Computed values

formula, symmetry, system, theory, result
CsVMo2O8, "P-3m1, #164", at a pressure of 4 GPa, PBE+U, calculated energy gap 0.00 eV
ordered ZnSe0.8Te0.2, "I-4m2, #119", -, optB88-vdW, cell volume per atom 25.0 Å^3/atom
magnesium tin nitride (MgSnN2), "R3m, #160", -, PBEsol, cell volume per atom 14.1 Å^3/atom
ordered Hf0.75Zr0.25S2, "P-4m2, #115", -, vdW-DF-cx, m_e* 0.48 m0